crystal	system	functional	remark	segregation energy from substitutional solution in bulk molybdenum (negative when the solute is bound) [eV]
Nb at the Σ3 (112)[1-10] symmetric tilt grain boundary in bcc Mo	substituting for Mo 1.4 Å from the boundary plane, one solute atom per 0.73 nm²	r²SCAN	this method missed its lab check	0.11